First-principles data

| compound | symmetry | case | theory | remark | formation energy from the elements [eV atom⁻¹] |
|---|---|---|---|---|---|
| Zr-Ir-Cu-Al compound ZrIrCuAl | No. 216 | - | r2SCAN | - | -0.72 |
| Cu₄Sb₄SeS₃Te₄ | No. 6 | - | r2SCAN+D3(BJ) | doubtful: it includes the strain energy of another functional's geometry | -0.11 |
| Mn₆BSiGe | No. 174 | - | PBEsol | - | -0.30 |
| molybdenum vanadium sulfide MoVS₄ | No. 8 | - | rVV10 | - | -0.96 |
| Sr₂Pd₃ZnAl₂Ga₂ | No. 24 | - | BEEF-vdW | doubtful: it includes the strain energy of another functional's geometry | -0.59 |
| Sn₂Ge₃Te₅ | No. 160 | - | r2SCAN | doubtful: it includes the strain energy of another functional's geometry | -0.11 |
| Ti3AlN | Cmcm | - | BEEF-vdW | - | -0.95 |
| tantalum iridium ruthenium silicide Ta₂IrRu₅Si₄ | No. 139 | - | PBEsol | - | -0.60 |
| SrBiO₂Br | No. 11 | - | r2SCAN+D3(BJ)-ATM | - | -2.20 |
| Ir-Rh-Co-Al compound IrRh₃Co₄Al₈ | No. 123 | - | r2SCAN | doubtful | -0.85 |
| Li2MgCd3Sc2Te8 | C2 | - | PBEsol | - | -0.71 |
| Hf₅Ti₂C₃N₄ | No. 160 | - | optB88-vdW | doubtful: it includes the strain energy of another functional's geometry | -1.67 |
| Ba2SrIn2As2P2 | Cm | - | HSE06 | - | -0.95 |
| Y₃RhAgPdGa₃ | No. 174 | - | r2SCAN | - | -0.78 |
| Sc₆GeTe₅ | No. 12 | - | MS0 | doubtful: it includes the strain energy of another functional's geometry | -1.17 |
| Hf₄Zr₄CN | No. 12 | - | PET-OMAD-S (machine-learned potential) | - | -0.62 |
| cadmium tin selenide CdSn₄Se₅ | No. 87 | - | HSE06 | doubtful: it includes the strain energy of another functional's geometry | -0.43 |
| Os₂O₂Br₃Cl | No. 5 | - | TM | doubtful: it includes the strain energy of another functional's geometry | -0.59 |
| Mg2Au3Hg4 | C2/m | - | WC | doubtful: it includes the strain energy of another functional's geometry | -0.41 |
| hafnium zirconium oxide HfZr₃O₈ | No. 6 | - | MACE-MPA-0 (machine-learned potential) | - | -3.47 |
| tantalum tungsten sulfide TaWS₄ | No. 59 | - | PBEsol | doubtful: it includes the strain energy of another functional's geometry | -1.00 |
| zirconium platinum germanide Zr₂PtGe₂ | No. 127 | - | BEEF-vdW | doubtful: it includes the strain energy of another functional's geometry | -0.79 |
| Nb-Rh-In compound NbRh₅In₄ | No. 123 | - | PBEsol | - | -0.42 |
| BiIn2Sb3Te9 | Cm | sheet, 1 layer | rVV10 | - | -0.08 |